r2SCAN meta-GGA gives the (100) surface of LaZn2Al2 in I4/mmm a work function of 3.93 eV.